Crystal  Space group  Theory  Mean distance from Zr to its nearest neighbour [Å]
OSc₃Zr  Cm, No. 8  DFT-r2SCAN  2.708